First-principles data

A surface Al atom (bonded to 3 O, and to C of the adsorbate; 0.3 Å above the adsorbate-free surface's top heavy atom) beside intact adsorbed benzene on clean α-Al₂O₃(0001) surface (coverage 0.73 per nm²) was studied in r²SCAN+rVV10, where its bond length Al-O equals 1.71 Å and its bond length Al-C (to the adsorbate) equals 2.28 Å.